Computed values

tetragonal BaCu3AuTe2 (space group P4/nmm, tetragonal); GGA-PBEsol; formation energy -0.47 eV atom⁻¹
tetragonal Si(SeO3)2 (space group P42/m, tetragonal); HSE06+D3; formation energy -1.26 eV atom⁻¹
BaRu2B2 (space group I4/mmm); r2SCAN meta-GGA; formation energy -0.36 eV atom⁻¹
Mg5Al6O14 (space group P2/m); r2SCAN meta-GGA; formation energy -3.16 eV atom⁻¹
ZnTiMoO6 (space group P21212); r2SCANh; formation energy -2.40 eV atom⁻¹
SnMo2O8 (space group C2); vdW-DF3-opt2; formation energy -1.92 eV atom⁻¹
rhombohedral AgBiS2 (space group R-3m, rhombohedral); r2SCAN meta-GGA; formation energy -0.31 eV atom⁻¹ [experiment: AgBiS2 (phase not stated): formation enthalpy -118.6 kJ/mol (298 K, EMF)]
Ba4Zr3TiO12 (space group I4mm); HSE06 hybrid DFT; formation energy -3.36 eV atom⁻¹
tetragonal Na3NdBi (space group P4/nmm, tetragonal); BEEF-vdW; formation energy -0.27 eV atom⁻¹
Tm4S3 (space group R-3m); GGA-PBEsol; formation energy -1.76 eV atom⁻¹
orthorhombic NaInSb4 (space group F222, orthorhombic); r2SCAN+rVV10; formation energy -0.18 eV atom⁻¹
rhombohedral SrCaSbBr (space group R3m, rhombohedral); rev-vdW-DF2; formation energy -1.47 eV atom⁻¹
orthorhombic RbBaSb (space group Pnma, orthorhombic); r2SCAN meta-GGA; formation energy -0.92 eV atom⁻¹
trigonal MgBe2Ti4N6 (space group P3m1, trigonal); r2SCAN meta-GGA; formation energy -1.55 eV atom⁻¹
BaVO3 (space group P63/mmc); GGA-PBEsol; formation energy -2.80 eV atom⁻¹
trigonal Ba10PtV6O24 (space group P-3, trigonal); r2SCAN+U; formation energy -2.95 eV atom⁻¹
cubic Au4Al3 (space group Im-3m, cubic); GGA-PBEsol; formation energy -0.34 eV atom⁻¹
cubic Bi13O20 (space group P23, cubic); r2SCAN meta-GGA; formation energy -1.25 eV atom⁻¹
rhombohedral Cu3ZnGa3 (space group R-3m, rhombohedral); r2SCAN meta-GGA; formation energy -0.07 eV atom⁻¹
hexagonal NaNbTe2 (space group P63/mmc, hexagonal); r2SCAN+rVV10; formation energy -0.75 eV atom⁻¹
monoclinic MgZn3Sb4 (space group P21, monoclinic); r2SCAN meta-GGA; formation energy -0.14 eV atom⁻¹
monoclinic CaDy3WMn3B16 (space group Pm, monoclinic); r2SCAN meta-GGA; formation energy -0.60 eV atom⁻¹
cubic Sc6Fe16Ga7As (space group Fm-3m, cubic); r2SCAN meta-GGA; formation energy -0.27 eV atom⁻¹
Mn2FeO3 (space group C2/m); r2SCAN+U; formation energy -1.79 eV atom⁻¹
tetragonal LiAlSn3 (space group P-4m2, tetragonal); r2SCAN+rVV10; formation energy -0.08 eV atom⁻¹
tetragonal CuBe6AlSe8 (space group P-42m, tetragonal); HSE06 hybrid DFT; formation energy -0.89 eV atom⁻¹
massicot (PbO); r2SCAN meta-GGA; formation energy -1.23 eV atom⁻¹ [experiment: formation enthalpy -215.33 kJ/mol (β, yellow, orthorhombic, 298.15 K)]
trigonal Li2ScMgSnSb (space group P3m1, trigonal); HSE06 hybrid DFT; formation energy -0.61 eV atom⁻¹
CaFe2Co2 (space group I4/mmm); r2SCAN meta-GGA; formation energy 0.24 eV atom⁻¹
TlMn2InTe4 (space group Ima2); r2SCAN+rVV10; formation energy -0.44 eV atom⁻¹
cubic ScHgPb (space group F-43m, cubic); r2SCAN meta-GGA; formation energy -0.14 eV atom⁻¹
tetragonal Mg2AsH (space group I-42d, tetragonal); r2SCAN meta-GGA; formation energy -0.27 eV atom⁻¹